First-principles data

crystal  space group  system  functional  remark  result
wurtzite GaN  No. 186  substitutional Li impurity at the Ga site complexed with a substitutional Fe impurity at the Ga site (LiGa–FeGa), charge -1, spin 3, about Cs symmetry, nucleus: Ga with 4 N at 1.93 to 1.95 Å, 3.19 Å from the atom with the most spin, mean of 2 alike  PBEsol on HSE06 geometries  a state with opposed spins is lower; not HSE06's ground state; not a gapped ground state in this method; the isotropic part lacks core polarization  A_iso(⁶⁹Ga) -3.54 MHz; Ga-69 dipolar hyperfine constant A_dip (A∥ = A_iso + 2A_dip) 0.72 MHz
an extra Pt atom in amorphous W64B20N16  -  relaxed from the largest voids, mean over sites  PBEsol on r2SCAN geometries  the same calculation in r2SCAN missed its lab check; a learned potential made the glass; other atoms move most in some hops; some hops end in hardly any well; single hops understate the barrier to diffusion  single-hop diffusion barrier, easiest hop 2.26 eV; dissolution energy at the saddle point of the lowest-barrier hop, relative to bulk Pt 2.51 eV
defect complex V_O + 2 H near the heterointerface of an amorphous Al2O3 film on amorphous SiO2  -  1.7 Å into the amorphous SiO2 from interface 1  HISS  one site in one model; the passivant doesn't stay bonded at the defect; includes a wider rearrangement of the stack; an unsure charge correction; not checked against measurements  total energy gain from adding 2 free H atoms, with the Fermi level at the top of the valence band of amorphous Al2O3 10.38 eV
excess Li atom in non-crystalline Ru46W28N26  -  relaxed from the largest voids, mean over sites  r²SCAN  a learned potential made the glass  Bader charge of Li at the saddle point of the lowest-barrier hop 0.84 e; volume assigned to lithium by Bader partitioning at the transition state of the lowest-activation-energy hop 2.6 Å3; magnetic moment of Li at the saddle point of the lowest-barrier hop 0 Bohr magnetons; closest-atom distance from Li at the transition state of the lowest-barrier diffusion hop 1.85 Å
OC(O)CFO(a) → CFO(a) + CO2(a) on the iridium (100) surface  -  -  harmonic transition-state theory on RPBE//rev-vdW-DF2  -  log10 of the rate constant of the forward reaction in s⁻¹ at 200 °C -0.2; log10 of the rate constant of the forward reaction in s⁻¹ at 300 °C 1.9; log10 of the rate constant of the forward reaction in s⁻¹ at 400 °C 3.5; log10 of the site-normalized backward rate constant in s⁻¹ at unit coverages, 300 °C -0.3
first transition state in the aqueous acid hydrolysis of the Ge-O bond of Ge(OGeH3)(OH)2-OGeH3 (a cluster model of GeO2) with H3O⁺  -  3 further explicit waters, etchant at 1 mol/L, associative path; at this point: Ge-O forms and H transfer  ωB97M-V/SMD//B3LYP-D4  -  WBI of the Ge–O bond to the leaving group 0.58; intrinsic atomic orbital partial charge on the central germanium atom 1.73 e; IAO-derived partial atomic charge on the O being displaced -0.83 e; Wiberg index of the developing Ge···O bond 0.22
normal Si-O bond in the near-interface region of the Si4O5N2/Si(001) stack  -  1.4 Å into the amorphous Si4O5N2 from interface 1, total charge 0, reaction: among the atoms of Si-O + HF, a step that breaks F-H and forms Si-F and O-H  r2SCAN+rVV10  one path at one site in one model; not checked against measurements  energy of the reaction-path starting point relative to the neutral site and HF at infinite separation -0.52 eV; final-state energy relative to the isolated neutral site and gas-phase HF -0.05 eV
theta-Al2O3  No. 12  interstitial H atom complexed with a substitutional Mg impurity at the Al site (H_i–Mg_Al), charge 0, C1 symmetry, local vibrational mode: the 2nd highest of 2, a bend or wag of H across its bond to O  HSE06 at r2SCAN's lattice  -  ω_harm 1240 1/cm
bare Ge(001) slab with the (2×1) reconstruction  -  band of the Ge-H stretch of GeH bonded to three Ge (one mode per cell) at the reacting site after the step GeH4(g) → GeH3* + H* (at the two atoms of one dimer (bare Ge and bare Ge)), 2.6 nm² cell  GGA-PBEsol  not checked against measurements; the product may have lower forms  IR intensity per cell from the dynamic dipole normal to the surface 17 km/mol
In-Ga-Zn oxide (amorphous, 1:4:1 metal atomic ratio)  -  O atom (neighbours Ga at 1.99 Å (which has 5 O), Ga at 2.00 Å (5 O), In at 2.11 Å (5 O)), defect-free, quenched sample 8, 1 eV broadening, energy scale calibrated to ZnO's measured peak  r2SCAN with a full core hole  such values missed their lab check; a learned potential made the glass  O K-edge absorption onset at a cross section of 0.25 Mb 531.75 eV; O K-edge absorption centroid position in the 528–548 eV window 538.62 eV; photon energy of the 1st of 4 absorption maxima at the oxygen K edge 533.1 eV; O K-edge photoabsorption peak location (no. 2 of 4) 534.4 eV; oxygen K-edge NEXAFS peak position (3rd peak out of 4) 538.4 eV; location of the 4th of 4 maxima in the O K-edge absorption cross-section 541.9 eV
CH3NCH2* → CH3NCH* + H* on the Al-terminated Ni2Al3(10-11) surface  -  -  r2SCAN+rVV10//rev-vdW-DF2  not checked against measurements  reaction energy E_rxn, non-interacting separate adsorbates -0.21 eV
Si vacancy near the SiO2/4H-SiC(1-100) interface  -  5.5 Å into the 4H-SiC from interface 1, at a site bonded to 4 C  HSE  one site in one model; one charge is only metastable; this method missed its lab check  E_opt(-3 → -4) above EV of 4H-SiC 3.78 eV; relaxation energy after the vertical transition from charge -3 to -4 0.41 eV; E_opt(-4 → -3) above EV of 4H-SiC 3.00 eV; relaxation energy after the vertical transition from charge -4 to -3 0.37 eV; ΔQ = (Σ mi ΔR_i²)^½ between charge states -3 and -4 1.0 amu^½ Å
Ru(0001) with one fcc-bound H atom per top-layer Ru atom  -  surface Ru atom (bonded to 2 H and 9 Ru; level with the adsorbate-free surface's top heavy atom) beside intact adsorbed CF2, coverage 0.99 per nm²  RPBE ΔSCF on r2SCAN+rVV10 geometries  its lab check passed, but had no case like this; at best metastable, as a reacted form is lower; a bond of the surface opens  EB(Ru 3d5/2) (EF = 0, calibrated to one experimental line) 279.75 eV; binding energy offset of the ruthenium 3d5/2 photoemission peak from the substrate's own peak -0.25 eV
amorphous In-Ga-Zn oxide (In:Ga:Zn = 2:1:2)  -  In atom (bonded to 6 O at 2.06 to 2.56 Å), defect-free, quenched sample 7  HSE06 on r2SCAN geometries  such values missed their lab check, which had only other elements; a learned potential made the glass  C_Q(¹¹⁵In) 243 MHz
the aqueous cleavage of the Si-O bond of Si(OH)2F-OSi(OH)3 (a cluster model of SiO2) by water  -  6 further explicit waters, in pure water, associative path  r2SCAN-D4/SMD//B3LYP-D4  this method missed its lab check; the change with temperature is unreliable  log10 of the reaction rate per bond in 1/s from the Eyring equation for pure water at 80 °C 5.8; log10 of the reaction rate per bond in 1/s from the Eyring equation for pure water at 160 °C 5.4
β-Si3N4  No. 176  interstitial H atom complexed with a N vacancy (H_i–V_N), on the N site with 3 Si neighbours at a mean 1.74 Å, net spin 1 μB at charge -1 and 0 μB at charge -2, in a metastable form at charge -1  r²SCAN  one charge is never the lowest (negative U); such energies were too low in their lab check  vertical emission energy for radiative electron capture at charge state -1 1.19 eV; Franck-Condon photoionization energy for electron release from charge -2 3.17 eV; vertical optical emission energy, defect to valence band, charge -2 before capture 1.82 eV; vertical optical transition energy for hole ionization at q = -1 3.80 eV
Si–Ge bond cleavage in SiH2(GeH3)-GeH3 (a cluster model of SiGe) by F⁻ in aqueous solution  -  2 further explicit waters, etchant at 1 mol/L, an alternative to the lowest path found, associative path  r2SCAN-D4/SMD//B3LYP-D4  this method missed its lab check; rough, as a constrained structure stands in for a saddle; ωB97M-V's barriers for Ge and SiGe are far above those from measured etch rates  activation free energy at 25 °C (largest rise from the reactants or any earlier minimum) 59.4 kJ/mol
wurtzite AlN  No. 186  substitutional Sc impurity at the Al site complexed with a substitutional Be impurity at the Al site (ScAl–BeAl), charge 0, spin 1/2, about C1 symmetry, nucleus: Al with 4 N at 1.86 to 1.89 Å, 1.89 Å from the atom with the most spin  HSE  the isotropic part lacks core polarization  principal ²⁷Al hyperfine coupling of smallest magnitude -24.7 MHz; intermediate-magnitude principal value of the ²⁷Al hyperfine tensor -27.5 MHz; aluminum-27 A-tensor principal value with the largest magnitude -28.2 MHz
clean Si(001)-2×1, with its top two layers of Ge  -  band of the bend of GeH bonded to three Ge (2 modes per cell) at the reacting site after the step AsH3(g) → AsH2* + H* (at the two atoms of one dimer (bare Ge and bare Ge)), 2.4 nm² cell  rev-vdW-DF2  not checked against measurements; the product may have lower forms  IR intensity per cell from the dynamic dipole normal to the surface 0.7 km/mol
Al2O3 on In0.5Ga0.5As(001) (As-term.)  -  regular As-As bond with added 2 H (charge +2; 1.1 Å into the In0.5Ga0.5As from the interface; nearest its centre are H at 1.2 Å, As at 1.9 Å and H at 1.9 Å) in a stack  PBEsol on HSE06 geometries  atoms' shifts narrowly missed their lab check; one small model of the interface; the alloy is an ordered stand-in; atoms move off their sites  change in initial-state In 3d binding energy caused by the defect at one atom 4.3 Å from its centre 0.37 eV; change in initial-state As 3d binding energy caused by the defect at one atom 4.3 Å from its centre 1.29 eV; change in initial-state O 1s binding energy caused by the defect at one atom 4.4 Å from its centre 0.52 eV; change in initial-state O 1s binding energy caused by the defect at one atom 4.5 Å from its centre 0.32 eV; change in initial-state As 3d binding energy caused by the defect at one atom 4.8 Å from its centre 0.36 eV; change in initial-state O 1s binding energy caused by the defect at one atom 5.0 Å from its centre 0.36 eV
F-covered Pd(111) (1.0 F atoms per nm² on the terrace)  -  etch step *Pd + *F → PdF(g) (the Pd is an adatom, and takes F from the terrace), 1.05 nm² cell  RPBE//r2SCAN+rVV10  not checked against measurements; a higher saddle may lie on the way; its electronic state is in doubt  activation barrier 0.03 eV; energy barrier of the back reaction from the adsorbed products 0.31 eV
hydroxylated monoclinic HfO2(-111) with terminal and bridging OH densities of 2.3 and 2.3 nm⁻² respectively  -  band of the bend of OH bonded to two Hf (the 2nd highest in wavenumber of 4 such; one mode per cell) at the reacting site before the step O-H* + O-MoO2Cl* → (O)2MoO2* + HCl (earlier: MoO2Cl2 binds at O-H and loses Cl as HCl), 1.3 nm² cell  rev-vdW-DF2  not checked against measurements; other bonds also changed, which the equation doesn't show  IR intensity per cell from the dynamic dipole normal to the surface 3.2 km/mol
Ir1 Si1  No. 62  substitutional Sn impurity at the Ir site (SnIr), rich limits set by the pure elements or spontaneous vacancies, ignoring other compounds  PBEsol on r2SCAN geometries  not checked against measurements  dissolution energy of Sn from bulk Sn (Ir-rich) 2.32 eV; dissolution energy of Sn from bulk Sn (Si-rich) 0.87 eV
In-Ga-Zn oxide (amorphous, 10:1:1 metal atomic ratio)  -  O atom (bonded to 4 In; 3.15 Å from the defect) at an O vacancy (charge 0; the missing O was bonded to 2 In and 1 Ga; nearest metals In at 1.7 Å, Ga at 1.8 Å, In at 2.6 Å, Zn at 3.7 Å and Ga at 3.8 Å)  r²SCAN  such values missed their lab check; a learned potential made the glass  ¹⁷O quadrupolar coupling constant C_Q -3.34 MHz; EFG asymmetry parameter η 0.44
zinc-blende InP  No. 216  substitutional O impurity at the P site complexed with a substitutional Mg impurity at the In site (OP–MgIn), charge 0, C3v symmetry, atom: the defect's Mg, with 1 O and 3 P as neighbours  r²SCAN  -  on-site IFC along the stiffest principal axis (rest of the lattice fixed) 5.97 eV/Å²; self-force constant along the middle principal axis with the rest of the lattice frozen 5.36 eV/Å²; on-site force constant along the softest direction (all other atoms fixed) 5.35 eV/Å²
the aqueous cleavage of the W-O bond of WO2(OH)-OWO2OH (a cluster model of WO3) by H3PO4  -  3 further explicit waters, etchant at 1 mol/L, a path on which the metal first binds the new group  ωB97M-V/C-PCM//B3LYP-D4  this method missed its lab check; the change with temperature is unreliable; the metal has fewer neighbors than in many solids, so may react far more easily than its film; the metal may hold too few waters; ωB97M-V's barriers on metals are below measured ones; forms with a further bridge, which can be much lower, were left out  per-bond log10 TST rate (rate in s⁻¹) for 1 M etchant at T = 80 °C 2.0
individual P atom on the (0001) surface of Ti  -  -  transition-state theory on PBEsol  the same calculation in r2SCAN+rVV10 missed its lab check on barriers; the program warned about an electronic state  hop frequency per pathway in the easiest direction at 25 °C 1.8e+08 s⁻¹; hop frequency per pathway in the easiest direction at 100 °C 1.5e+09 s⁻¹; hop frequency per pathway in the easiest direction at 250 °C 1.7e+10 s⁻¹; hop frequency per pathway in the easiest direction at 400 °C 6.4e+10 s⁻¹
In-Ga-Zn oxide (amorphous, 1:3:6 metal atomic ratio)  -  Zn atom (bonded to 4 O; 3.15 Å from the defect) at an O vacancy (charge 0; the missing O was bonded to 4 Zn; nearest metals Zn at 1.6 Å, Zn at 1.8 Å, Zn at 1.8 Å, Zn at 2.9 Å and Zn at 3.1 Å)  HSE06 on r2SCAN geometries  such values missed their lab check; a learned potential made the glass  zinc-67 quadrupolar coupling C_Q 18.7 MHz
α-cristobalite SiO2(101) with a single-silanol density of 4.9 nm⁻²  -  band of the symmetric O-C stretch of CH bonded to two O (mixed with the bend of CH bonded to two O; one mode per cell) at the reacting site after the step O-HfCl3* + HCOOH → O-HfCl2(O2CH)* + HCl (earlier: HfCl4 binds at O-H and loses Cl as HCl), 1.6 nm² cell  r2SCAN+rVV10  not checked against measurements; the product may have lower forms  IR intensity per cell from the dynamic dipole normal to the surface 13 km/mol
gas-phase proton-transfer reaction TaF4I + HI → TaF3I2 + HF  -  -  ωB97X-D3(BJ)  -  activation entropy ΔS‡ at 298 K and 1 bar for the singlet pathway from isolated reactants -153.5 J/(mol K); zero-point energy correction to the activation enthalpy from separated reactants (singlet pathway) -0.4 kJ/mol
polar orthorhombic (Pca21) Hf0.5Zr0.5O2 with Mg on 3.12% of the cation sites, compensating vacancies on 1.56% of the O sites and uncompensated vacancies on 1.56% of the O sites  -  stress-free, one quasi-random Zr16Hf15MgO62 cell, single domain, axis 1 the long one and 3 along the polarization as counted from fluorite  r2SCAN+rVV10  not checked against measurements  piezoelectric strain constant d33 -2.1 pm/V; piezoelectric strain constant d31 -1.4 pm/V; piezoelectric strain constant d32 -2.3 pm/V; piezoelectric strain constant d15 -0.6 pm/V; piezoelectric strain constant d24 10.9 pm/V; d33,f of a substrate-clamped film along the c axis -3.24 pm/V
bare Rh(111)  -  band of the antisymmetric N-C stretch of CH3 bonded to N (mixed with the rock of CH3 bonded to N; the lower in wavenumber of 2 such; one mode per cell) at the reacting site after the step SiMe3(NMe2) → SiMe3* + NMe2*, 1.0 nm² cell  rev-vdW-DF2  the product may have lower forms  average interatomic distance in the bonds that stretch 1.472 Å